DFT results

crystal; space group; case; theory; remark; vacuum work function [eV]
NiGe; -; (10-10) film, about 10 Å thick, with Co for the outermost Ni; DFT-LDA; -; 4.6
Al4NiSc; P2_1/m, #11; (110) face, 11.4 Å film; AM05; -; 3.7
AuSrBa4; P2_1/m, #11; (110) face, 10.6 Å film; r2SCAN meta-GGA; -; 2.4
BiIn2IrO8; Cmmm, #65; (010) face, 10.4 Å film; mBEEF; not the ground state; 6.6
Cu7Rh3; C2/m, #12; (110) face, 7.0 Å film; r2SCAN+D3(BJ)-ATM; -; 4.7
MoW3Nb; Fmm2, #42; (010) face, 9.0 Å film; rev-vdW-DF2; -; 5.0
Al2Pd8Sb; C2/m, #12; (110) face, 11.6 Å film; r2SCAN+SOC; -; 4.5
Sn4AuIr; P4/mmm, #123; (101) face, 11.3 Å film; HSE06 hybrid DFT; -; 4.2
NiPrGe2; Cmcm, #63; (001) face, 4.2 Å film; DFT (PBEsol); -; 4.0
NiPt2CoFe4; P4mm, #99; (110) face, 9.4 Å film; r2SCAN meta-GGA; -; 4.8
CrTa5; Cmmm, #65; (010) face, 13.6 Å film; r2SCAN meta-GGA; -; 4.8
RhNb4Ta3; -; (110) slab, about 9 Å thick; DFT (PBEsol); -; 4.6